compound  symmetry  case  functional  remark  E_vac − EF [eV]
palladium  -  slab cut parallel to the (111) plane, thickness t ≈ 13 Å  PBE  -  5.23
intermetallic YMnAl  -  slab cut parallel to the (100) plane, roughly 10 angstroms thick, using the ordered phase's crystallographic axes, outermost aluminum atoms replaced by gallium  r²SCAN  doubtful  3.55
vanadium cobalt silicide (VCoSi)  Pnma, No. 62  (010) surface, slab thickness = 5.3 Å  r²SCAN  -  4.74
NbReSi4  C2/m  (100) surface, 15.9 Å film  PBE  -  5.08
intermetallic Al2Cu  -  slab cut parallel to the (100) plane, t ≈ 13 Å, outermost Cu atoms replaced with Ir  r²SCAN  doubtful  4.42
Co3Ge2  P-6m2  (11-20) surface, 7.8 Å film  PBEsol  -  4.90
intermetallic Pt3Au2Cu  C2/m, No. 12  (100) surface, slab thickness = 8.6 Å  PBE  -  5.29
Ta2MoCo9  R-3m  (0001) surface, 18.4 Å film  PBEsol  -  5.00
silver  -  slab cut parallel to the (0001) plane, t ≈ 12 Å, outermost Ag atoms replaced with In  PBE  -  3.82
WSSe  R3m, No. 160  two-dimensional crystal, thickness of 4 layers  LDA  doubtful  3.48
nickel gallium sulfide  -  neutral vacant S site (Va_S) (4-fold site) in a sheet, 28 atoms per supercell  r²SCAN  doubtful  5.39
intermetallic CoPd2Ni3  Amm2, No. 38  (010) surface, slab thickness = 3.7 Å  r²SCAN  -  4.86